Computed values

Fe1 Ir2 Pt1 in I-4m2 / MS-PBEl / density of states N(E) averaged over approximately EF ± 0.2 eV: 0.761 states/eV per atom / average Fermi velocity: 3.407 10⁵ m/s / spin polarization around the Fermi energy: -14.48 % / maximum local spin moment: 3.123 μ_B
B2 Nb3(1 0 1) surface in P4/mbm, 4.3 Å thin film / HISS / density of states N(E) averaged over approximately EF ± 0.2 eV: 0.441 states/eV per atom
Co1 Ir1 Sc2(1 1 0) surface in Fm-3m, 8.9 Å thin film / GGA-PBEsol (remark: doubtful: the cells may be in different spin or electronic states, so their differences needn't come from the stated change) / density of states N(E) averaged over approximately EF ± 0.2 eV: 0.739 states/eV per atom
A15 Fe in Pm-3n / HSE06 / density of states N(E) averaged over approximately EF ± 0.2 eV: 0.461 states/eV per atom / spin polarization around the Fermi energy: -52.95 % / maximum local spin moment: 3.081 μ_B [experimental value: Fe (γ (fcc)): ordered moment 0.7 μB (for Fe, precipitates in fcc copper, 1.5-4.6 K, neutron diffraction)]
HfMnIr2 in Fm-3m, (110) surface, 6.7 Å film / v2-sregTM / density of states N(E) averaged over approximately EF ± 0.2 eV: 0.730 states/eV per atom / spin polarization around the Fermi energy: 24.26 % / maximum local spin moment: 3.980 μ_B
Au2 Ga1 La1 Si1(1 0 0) surface in P4/nmm, 4.3 Å thin film / r²SCAN / density of states N(E) averaged over approximately EF ± 0.2 eV: 0.728 states/eV per atom
Pd5 Se2(0 0 1) surface in C2/c, 8.2 Å thin film / HSE06 / density of states N(E) averaged over approximately EF ± 0.2 eV: 0.386 states/eV per atom
Co1 Pd1 Ti2 in P4/mmm / r²SCAN / density of states N(E) averaged over approximately EF ± 0.2 eV: 0.838 states/eV per atom / average Fermi velocity: 2.596 10⁵ m/s / spin polarization around the Fermi energy: 21.43 % / maximum local spin moment: 1.344 μ_B
Al5 Se8(0 0 1) surface in F-43m, 5.2 Å thin film / LDA / density of states N(E) averaged over approximately EF ± 0.2 eV: 0.383 states/eV per atom
Ag2 In3 Sn2 in C2/m / LDA (remark: doubtful) / density of states N(E) averaged over approximately EF ± 0.2 eV: 0.356 states/eV per atom
Ir1 La2 Pd1(0 1 0) surface in Amm2, 3.9 Å thin film / GGA-PBEsol / density of states N(E) averaged over approximately EF ± 0.2 eV: 0.776 states/eV per atom
Ge1 Pt1 Zr1 in P63mc / optPBE-vdW / density of states N(E) averaged over approximately EF ± 0.2 eV: 0.262 states/eV per atom
BaPdGeSi2 in I4mm, (100) surface, 4.4 Å film / HSE12s (remark: doubtful) / density of states N(E) averaged over approximately EF ± 0.2 eV: 0.417 states/eV per atom
C5 Hf1 Ti4(1 0 0) surface in I4/m, 10.3 Å thin film / HSE06 / density of states N(E) averaged over approximately EF ± 0.2 eV: 0.119 states/eV per atom
Pd2Au2Ag3 in C2/m, (110) surface, 11.0 Å film / SCAN+rVV10 / density of states N(E) averaged over approximately EF ± 0.2 eV: 0.313 states/eV per atom
CaPdBi in Pnma, (100) surface, 3.7 Å film / r²SCAN / density of states N(E) averaged over approximately EF ± 0.2 eV: 0.582 states/eV per atom
Pd5 V1 in Cmmm / optPBE-vdW / density of states N(E) averaged over approximately EF ± 0.2 eV: 1.055 states/eV per atom / spin polarization around the Fermi energy: 38.32 % / maximum local spin moment: 0.904 μ_B
Sc3Se2S2 in C2/m, (110) surface, 7.0 Å film / r²SCAN / density of states N(E) averaged over approximately EF ± 0.2 eV: 0.348 states/eV per atom
Co4 Cu1 Ni8(1 0 0) surface in C2/m, 11.6 Å thin film / r²SCAN / density of states N(E) averaged over approximately EF ± 0.2 eV: 0.963 states/eV per atom / spin polarization around the Fermi energy: -69.55 % / maximum local spin moment: 2.135 μ_B
Al2 Cu1 Ga1 Ir2 Ti3(0 1 0) surface in Amm2, 18.6 Å thin film / GGA-PBEsol / density of states N(E) averaged over approximately EF ± 0.2 eV: 0.611 states/eV per atom
CoPd2 in I4/mmm / r²SCAN / density of states N(E) averaged over approximately EF ± 0.2 eV: 0.700 states/eV per atom / average Fermi velocity: 4.618 10⁵ m/s / spin polarization around the Fermi energy: -61.21 % / maximum local spin moment: 2.243 μ_B
Ag2 Ru1 Sc3, (110) thin film, thickness t ≈ 9 Å (ordered-cell indices), Cd substitution at the outermost Ag sites / HSE12 / density of states N(E) averaged over approximately EF ± 0.2 eV: 0.532 states/eV per atom
Sc3Te4 in C2/m, (001) surface, 18.8 Å film / GGA-PBEsol / density of states N(E) averaged over approximately EF ± 0.2 eV: 0.547 states/eV per atom
O1 Zr3(11-20) surface in P6322, 5.6 Å thin film / r²SCAN / density of states N(E) averaged over approximately EF ± 0.2 eV: 0.782 states/eV per atom
Pt1 Rh4 Ta5(1 1 0) surface in P4/mmm, 6.0 Å thin film / GGA-PBEsol / density of states N(E) averaged over approximately EF ± 0.2 eV: 0.976 states/eV per atom
C4 Mo1 Ti3 in I4/mmm / BEEF-vdW / density of states N(E) averaged over approximately EF ± 0.2 eV: 0.308 states/eV per atom
Ag1 Au8 In2(0 0 1) surface in Immm, 11.8 Å thin film / WC / density of states N(E) averaged over approximately EF ± 0.2 eV: 0.328 states/eV per atom
Fe1 Ga1 Zr4(1 1 0) surface in P4/mcc, 9.1 Å thin film / GGA-PBEsol / density of states N(E) averaged over approximately EF ± 0.2 eV: 0.994 states/eV per atom
Cu1 Ti1 Zr1(1 0 0) surface in P4/nmm, 6.1 Å thin film / GGA-PBEsol / density of states N(E) averaged over approximately EF ± 0.2 eV: 1.367 states/eV per atom
N4 Ti3 V2 in C2/m / LDA / density of states N(E) averaged over approximately EF ± 0.2 eV: 0.300 states/eV per atom
Cu1 Ge2 La2 Ni1(11-20) surface in P-6m2, 8.3 Å thin film / MS1 / density of states N(E) averaged over approximately EF ± 0.2 eV: 0.858 states/eV per atom
Ag1 Au4 Pd4(1 0 0) surface in I4/mmm, 12.7 Å thin film / r²SCAN / density of states N(E) averaged over approximately EF ± 0.2 eV: 0.634 states/eV per atom